First-principles data

| compound | case | functional | remark | result |
|---|---|---|---|---|
| interstitial O near the interface of amorphous HfO2 on amorphous InGa3Zn2O8 | 5.9 Å into the amorphous InGa3Zn2O8 from interface 1, bonded to 1 Ga + 1 O + 1 Zn at charge 0, bonded to 3 Ga at charge -2 | TASK | one site in one model; the glass itself may hold the carrier; includes a wider rearrangement of the stack; not converged with the cell's size; its depth differs with its charge; the same calculation in HSE06 missed its lab check | transition level above valence band of amorphous InGa3Zn2O8 (0/-2) 0.81 eV |
| missing O atom with N added, near the boundary of amorphous Al2O3 on amorphous InGa3Zn2O8 | 0.8 Å into the amorphous InGa3Zn2O8 from interface 2 | DFT-HSE06 | one site in one model; the glass itself may hold the carrier; the passivant doesn't stay bonded at the defect; includes a wider rearrangement of the stack; an unsure charge correction; this method missed its lab check | transition level above valence band of amorphous InGa3Zn2O8 (+4/+1) 1.97 eV |